Calculated properties

According to optB88-vdW//r2SCAN+rVV10, the reaction Ru(acac)3 → C15H20O6Ru* + H* (by C-H scission; Ru(acac)3 = tris(acetylacetonato)ruthenium) on clean Ru(0001) surface (cell footprint 1.57 nm²) (remark: r2SCAN+rVV10 missed its lab check on barriers; crowded by its periodic images; the adsorbed molecule has a nearly broken bond) has an ETS − EIS, with the adsorbed state as initial state (IS) of 1.20 eV.
According to optB88-vdW//r2SCAN+rVV10, the reaction MoO2(acac)2 → C10H13MoO6* + H* (by C-H scission; MoO2(acac)2 = bis(acetylacetonato)dioxomolybdenum) on clean Pt(111) surface (cell footprint 1.67 nm²) (remark: r2SCAN+rVV10 missed its lab check on barriers; its electronic state is in doubt) has an ETS − EIS, with the adsorbed state as initial state (IS) of 0.71 eV and a transition-state energy referenced to the reactants at infinite separation of -1.01 eV.
At the HSE06-D3(BJ)//r2SCAN+rVV10 level, the reaction F* + Hf(OtBu)4 → OtBu* + HfF(OtBu)3 (Hf(OtBu)4 = tetrakis(tert-butoxo)hafnium) on amorphous Si3N4 with 4.3 F and 4.3 NH per nm² (1.16 nm² cell) (remark: r2SCAN+rVV10 missed its lab check on barriers; crowded by its periodic images; its edge-sharing tetrahedra may be unusually reactive; one patch of a glass that a learned potential made; the slab has a lower form) shows an ETS − EIS, with the adsorbed state as initial state (IS) of 1.34 eV and a transition-state energy referenced to the reactants at infinite separation of -0.03 eV.
According to optB88-vdW//r2SCAN+rVV10, the reaction Ru(acac)(CO)2* + H2 → RuH(CO)2* + Hacac on hydroxylated monoclinic ZrO2(-111), with 4.5 bridging OH per nm², carrying the product of Ru(acac)2(CO)2 → Ru(acac)(CO)2* + acac* (cell footprint 1.33 nm²) (remark: not checked against measurements; a higher saddle may lie on the way; the precursor's own reaction is doubtful) has an ETS − EIS, with the adsorbed state as initial state (IS) of 1.41 eV and a transition-state energy referenced to the reactants at infinite separation of 1.28 eV.
According to optB88-vdW//r2SCAN+rVV10, the reaction Si-H* + Si3H8 → Si-SiH3* + SiH3(SiH3) on H/Si(110) (1 H on each first-layer Si) (cell footprint 1.25 nm²) (remark: r2SCAN+rVV10 missed its lab check on barriers) has an ETS − EIS, with the adsorbed state as initial state (IS) of 2.48 eV and a transition-state energy referenced to the reactants at infinite separation of 1.99 eV.
According to RPBE//r2SCAN+rVV10, the reaction C4H7O2* → C4H7O* + O* at a full inhibitor layer of butanoic acid (bound by nPrCOOH → C4H7O2* + ½ H2; 5.6 per nm²) on clean TiN(100) (cell footprint 1.78 nm²) (remark: r2SCAN+rVV10 missed its lab check on layers' densities and losses) has a kinetic barrier of 2.54 eV.
According to rev-vdW-DF2//r2SCAN+rVV10, the reaction Ru(acac)2(CO)2 → RuC12H14O6* (in which its C bonds to the surface's O; Ru(acac)2(CO)2 = bis(acetylacetonato)dicarbonylruthenium) on amorphous TiO2 with 4.1 OH per nm² (1.46 nm² cell) (remark: r2SCAN+rVV10 missed its lab check on barriers; a lower, reacted state exists; one patch of a glass that a learned potential made) has an ETS − EIS, with the adsorbed state as initial state (IS) of 1.10 eV.
According to r2SCAN+rVV10, the reaction SiC5H14N* → SiC4H12N* + CH* + H* at a full inhibitor layer of (dimethylamino)trimethylsilane (bound by SiMe3(NMe2) → SiC5H14N* + ½ H2; 1.9 per nm²) on clean Ir(111) surface (cell footprint 1.59 nm²) (remark: this method missed its lab check on layers' densities and losses) has a kinetic barrier of 0.43 eV.
According to rev-vdW-DF2//r2SCAN+rVV10, the reaction MoCl5 → MoCl4* + Cl* on clean Cu(110) surface (cell footprint 1.08 nm²) (remark: r2SCAN+rVV10 missed its lab check on barriers; the saddle may be that of another motion) has an ETS − EIS, with the adsorbed state as initial state (IS) of 0.21 eV and a transition-state energy referenced to the reactants at infinite separation of -3.62 eV.
At the optB88-vdW//r2SCAN+rVV10 level, the reaction Ru(EtCp)* + H2 → RuH* + EtCpH on amorphous MoO3 with 4.1 OH per nm² (a model of molybdenum's native oxide), carrying the product of O-H* + Ru(EtCp)(NC4H4) → O-Ru(EtCp)* + pyrrole (cell footprint 1.46 nm²) (remark: not checked against measurements; from a constrained structure, not a true saddle; one patch of a glass that a learned potential made; the precursor's own reaction is doubtful) shows an ETS − EIS, with the adsorbed state as initial state (IS) of 0.57 eV and a transition-state energy referenced to the reactants at infinite separation of 0.44 eV.
According to optB88-vdW//r2SCAN+rVV10, the reaction C4H9S* → C4H8 + SH* at a full inhibitor layer of butanethiol (bound by BuSH → C4H9S* + ½ H2; 6.1 per nm²) on clean W(110) surface (cell footprint 1.48 nm²) (remark: r2SCAN+rVV10 missed its lab check on layers' densities and losses) has a kinetic barrier of 1.77 eV, a largest step barrier relative to a minimum on the path of 2.01 eV, a reaction energy to the adsorbed products of 1.54 eV, a reaction energy with products at infinite separation of 2.11 eV and a reaction energy for desorption of the gaseous product of 0.57 eV.
According to rev-vdW-DF2//r2SCAN+rVV10, the reaction O-H* + RuCp2 → O-Ru(C5H5)* + CpH (RuCp2 = bis(cyclopentadienyl)ruthenium) on hydroxylated rutile SnO2 (110) slab with 4.7 terminal OH/nm² and 4.7 bridging OH/nm² (cell footprint 1.29 nm²) (remark: r2SCAN+rVV10 missed its lab check on barriers; an electron probably moves on adsorption; other bonds change too; sensitive to the slab's thickness) has an ETS − EIS, with the adsorbed state as initial state (IS) of 1.69 eV.
At the rev-vdW-DF2//r2SCAN+rVV10 level, the reaction Ru(tmm)(CO)3 → Ru(tmm)(CO)2* + CO (Ru(tmm)(CO)3 = tricarbonyl(trimethylenemethane)ruthenium) on bare amorphous Al2O3 (1.11 nm² cell) (remark: r2SCAN+rVV10 missed its lab check on barriers; one patch of a glass that a learned potential made; the adsorbed molecule has a nearly broken bond) shows an ETS − EIS, with the adsorbed state as initial state (IS) of 1.36 eV.
According to rev-vdW-DF2//r2SCAN+rVV10, the reaction RuCp2 → Ru(C5H5)* + C5H5* (opening one of the surface's Si-O bonds; RuCp2 = bis(cyclopentadienyl)ruthenium) on amorphous SiO2 with 4.1 × 10¹⁴ F atoms/cm² (cell footprint 1.45 nm²) (remark: r2SCAN+rVV10 missed its lab check on barriers; one patch of a glass that a learned potential made; the slab has a lower form) has an ETS − EIS, with the adsorbed state as initial state (IS) of 3.38 eV and a transition-state energy referenced to the reactants at infinite separation of 2.84 eV.
According to ωB97M-V//r2SCAN+rVV10, the reaction Si-H* + HfCp(NMe2)3 → Si-NMe2* + HfH(C5H5)(NMe2)2 (HfCp(NMe2)3 = (cyclopentadienyl)tris(dimethylamido)hafnium) on 4H-SiC(0001), with one H on each top Si atom (0.98 nm² cell) (remark: r2SCAN+rVV10 missed its lab check on barriers; on the hexagonally stacked one of this polytype's two terraces) has an ETS − EIS, with the adsorbed state as initial state (IS) of 2.68 eV and a transition-state energy referenced to the reactants at infinite separation of 1.90 eV.
At the rev-vdW-DF2//r2SCAN+rVV10 level, the reaction GeCl4 → GeCl3* + Cl* on a-HfO2 (6.7 OH/nm²) (cell footprint 1.19 nm²) (remark: r2SCAN+rVV10 missed its lab check on barriers; a higher saddle may lie on the way; a lower path may exist; one patch of a glass that a learned potential made) shows an ETS − EIS, with the adsorbed state as initial state (IS) of 0.63 eV and a transition-state energy referenced to the reactants at infinite separation of -0.37 eV.
At the HSE06-D3(BJ)//r2SCAN+rVV10 level, the reaction Ru(EtCp)* + H2 → RuH(EtCp)* + H* (with that H on an atom that held the fragment) on Cu2O(100) with 5.6 bridging OH per nm² (a model of copper's native oxide), carrying the product of O-H* + Ru(EtCp)(NC4H4) → O-Ru(EtCp)* + pyrrole (cell footprint 1.43 nm²) (remark: not checked against measurements; a lower path may exist; the precursor's own reaction is doubtful) shows an ETS − EIS, with the adsorbed state as initial state (IS) of 0.79 eV and a transition-state energy referenced to the reactants at infinite separation of 0.65 eV.
At the optB88-vdW//r2SCAN+rVV10 level, the reaction Ru(cymene)(chd) → C16H21Ru* + H* (by C-H scission; Ru(cymene)(chd) = (1,3-cyclohexadiene)(p-cymene)ruthenium) on clean Mo(110) surface (cell footprint 1.12 nm²) (remark: r2SCAN+rVV10 missed its lab check on barriers; crowded by its periodic images; the adsorbed molecule has a nearly broken bond) shows an ETS − EIS, with the adsorbed state as initial state (IS) of 1.92 eV.
At the rev-vdW-DF2//r2SCAN+rVV10 level, the reaction Ru(EtCp)2 → Ru(EtCp)* + EtCp* (Ru(EtCp)2 = bis(ethylcyclopentadienyl)ruthenium) on (0001) facet of hexagonal La2O3 bearing 10.0 hydroxyl (OH) groups per square nanometer (cell footprint 1.20 nm²) (remark: r2SCAN+rVV10 missed its lab check on barriers; crowded by its periodic images; the saddle covers only part of the step; the slab has a lower form; the surface has many forms, and lower ones may exist) shows an ETS − EIS, with the adsorbed state as initial state (IS) of 2.84 eV and a transition-state energy referenced to the reactants at infinite separation of 2.03 eV.
According to optB88-vdW//r2SCAN+rVV10, the reaction MoOCl4 → MoOCl3* + Cl* (opening one of the surface's Si-Ge bonds) on Si0.5Ge0.5(100)-2×1 surface with one hydrogen atom bonded to each end of every dimer (cell footprint 1.22 nm²) (remark: r2SCAN+rVV10 missed its lab check on barriers; a lower path may exist; a spin crossing wasn't calculated; a structure isn't fully relaxed; an electron probably moves on adsorption; its electronic state is in doubt; one random arrangement of the alloy; other bonds change too) has an ETS − EIS, with the adsorbed state as initial state (IS) of 0.88 eV.
At the rev-vdW-DF2//r2SCAN+rVV10 level, the reaction C2H5O* → C2H4O + H* at a full inhibitor layer of ethanol (bound by EtOH → C2H5O* + ½ H2; 5.4 per nm²) on bare Co(0001) (1.47 nm² cell) (remark: r2SCAN+rVV10 missed its lab check on layers' densities and losses) shows a kinetic barrier of 0.96 eV, a reaction energy to the adsorbed products of 0.68 eV, a reaction energy with products at infinite separation of 1.07 eV and a reaction energy for desorption of the gaseous product of 0.39 eV.
At the r2SCAN+rVV10 level, the reaction Ru(chd)(CO)3 → Ru(chd)(CO)2* + CO (Ru(chd)(CO)3 = tricarbonyl(1,3-cyclohexadiene)ruthenium) on native oxide of tungsten, modeled as amorphous WO3 with 4.1 OH per nm² (cell footprint 1.46 nm²) (remark: this method missed its lab check on barriers; a lower path may exist; one patch of a glass that a learned potential made) shows an ETS − EIS, with the adsorbed state as initial state (IS) of 1.76 eV and a transition-state energy referenced to the reactants at infinite separation of 0.96 eV.
At the rev-vdW-DF2//r2SCAN+rVV10 level, the reaction Ru(tmm)(CO)3 → Ru(tmm)(CO)2* + CO (Ru(tmm)(CO)3 = tricarbonyl(trimethylenemethane)ruthenium) on Ge(100)-(2×1), with one H on each dimer atom (1.28 nm² cell) (remark: r2SCAN+rVV10 missed its lab check on barriers) shows an ETS − EIS, with the adsorbed state as initial state (IS) of 1.57 eV and a transition-state energy referenced to the reactants at infinite separation of 1.22 eV.
According to rev-vdW-DF2//r2SCAN+rVV10, the reaction N-H* + MoO2Cl2 → N-MoOCl2(OH)* on θ-TaN(0001), with a full layer of NH in the places of the next N (0.89 nm² cell) (remark: r2SCAN+rVV10 missed its lab check on barriers; crowded by its periodic images; its electronic state is in doubt; the adsorbed molecule is an ion) has an ETS − EIS, with the adsorbed state as initial state (IS) of 1.06 eV.
According to RPBE//r2SCAN+rVV10, the reaction MoOF3* + H2 → MoHF3(OH)* on disordered RuO2 layer on Ru(0001), with 3.8 OH per nm² (a model of ruthenium's native oxide), carrying the product of O-H* + MoOF4 → O-MoOF3* + HF (cell footprint 1.57 nm²) (remark: not checked against measurements; its electronic state is in doubt; one patch of a glass that a learned potential made) has an ETS − EIS, with the adsorbed state as initial state (IS) of 1.93 eV, a transition-state energy referenced to the reactants at infinite separation of 2.05 eV and a reaction energy from the separated reactants to the adsorbed products of 1.21 eV.
At the rev-vdW-DF2//r2SCAN+rVV10 level, the reaction RuCp2 → C10H9Ru* + H* (by C-H scission; RuCp2 = bis(cyclopentadienyl)ruthenium) on bare TiC(100) (1.21 nm² cell) (remark: r2SCAN+rVV10 missed its lab check on barriers) shows an ETS − EIS, with the adsorbed state as initial state (IS) of 0.97 eV and a transition-state energy referenced to the reactants at infinite separation of 0.39 eV.
At the RPBE//r2SCAN+rVV10 level, the reaction Ru(tmm)(CO)3 → Ru(tmm)(CO)2* + CO* (Ru(tmm)(CO)3 = tricarbonyl(trimethylenemethane)ruthenium) on bare WC(0001) with an outermost W layer (cell footprint 0.88 nm²) (remark: r2SCAN+rVV10 missed its lab check on barriers; a lower path may exist; the adsorbed molecule has a nearly broken bond) shows an ETS − EIS, with the adsorbed state as initial state (IS) of 0.31 eV.